TiV2O7 (space group Pna21) was studied in r2SCAN+U, where its E_f equals -2.58 eV atom⁻¹.
Li2BaY4Te6 (space group R3m) was studied in DFT (r2SCAN), where its net spin moment equals 0.00 μB/atom.
Within hybrid DFT (HSE06), Ge1 I2 Sr2 (space group P21/m, monoclinic) is found to have a computed direct gap Eg^dir of 0.59 eV.
The (01-12) surface of CeCdN2 (space group P3m1) was studied in DFT (r2SCAN), where its surface energy per unit area equals 1.02 J m⁻².